Within r2SCAN shifted to the HSE06 gap, tetragonal double perovskite Sr2GaSbO6 is found to have a lowest photon energy with direct absorption coefficient α_dir ≥ 1 μm⁻¹ of 3.86 eV, a calculated offset of the absorption onset above the band gap of 0.62 eV, a lowest photon energy with direct absorption coefficient α_dir ≥ 10 μm⁻¹ of 4.75 eV, an α at 589 nm (direct transitions only) of 0.00 per μm and a maximum theoretical PV efficiency for a 0.5-micrometer-thick absorber (direct absorption only) of 0.2 %.

L10 CrPt was studied in r2SCAN, where its slope of ln(magnetic moment) vs. ln(volume) equals 0.91 and its modulus of hydrostatic compression equals 195 GPa.